Simulation summary

* Sr3Rh4 [Immm]: GGA-PBEsol E_f -0.05 eV per atom
* TiNbMo [P3m1], (11-20) surface: GGA-PBEsol γ_surf 2.42 J/m2
* LiTlCd2Te4 [I-42m, tetragonal]: r²SCAN+rVV10 compression modulus 33 GPa
* CsPt5Ga8 [P-3m1, trigonal]: r²SCAN magnetization M 0.00 μ_B/atom
* MgAl2O4 [Cmcm]: HSE06, of the electrons alone, at long wavelengths birefringence Δn 0.024, refractive index 1.753 [measured: MgAl2O4 (spinel, Fd-3m): refractive index 1.719 (at 589 nm, artificial)]
* Lu2UO6 [P-3m1, trigonal]: r²SCAN volume 12.3 A^3/atom
* ScV2O4 [R3m, rhombohedral]: r²SCAN volume 11.3 A^3/atom
* Lu3NbO7 [C2221, orthorhombic]: r²SCAN E_f -3.59 eV per atom
* Sb3AsS4Br3Cl (001) surface [P1, triclinic]: r²SCAN+rVV10 γ_surf 0.24 J/m2
* Tb6ThSe8 [Cmmm]: r²SCAN volume 25.6 A^3/atom
* Rb2CoTe3O12 [R-3m, rhombohedral]: r²SCANh highest magnetic moment on any atom 0.89 μ_B, magnetization 0.05 T
* CsBaLa32As30 (001) surface [P422, tetragonal]: r²SCAN γ_surf 0.74 J/m2